Calculated properties

Ba₃Be₂Si₂O₉ (C2, No. 5), temperature: 1200 by PET-MAD -> average linear CTE (300–1200 K, MD with a universal MLIP) 13.7 10⁻⁶/K
LuPaRh2 (P21/c), temperature: 1200 by PET-MAD -> average linear CTE (300–1200 K, MD with a universal MLIP) 11.6 10⁻⁶/K, max-to-min spread Δα of the unit-cell axial expansivities between 300 and 1200 K in MD simulations using a universal potential 16.1 10⁻⁶/K